Calculated properties

| Compound | Space group | Theory | Result |
|---|---|---|---|
| Ca4AlP | #13 | r2SCAN meta-GGA | single-crystal elastic constant C11 54.5 GPa; single-crystal elastic constant C12 14.7 GPa; single-crystal elastic constant C13 18.2 GPa; single-crystal elastic constant C22 45.6 GPa; single-crystal elastic constant C23 13.7 GPa; single-crystal elastic constant C33 58.3 GPa |
| Li2Tl | #63 | r2SCAN meta-GGA | shear modulus 18.5 GPa; Young's modulus E 45.5 GPa; negative ratio of transverse to axial strain 0.23; theoretical density 6.38 g/cm3; B 28.2 GPa; universal elastic anisotropy (A_U) 4.0 |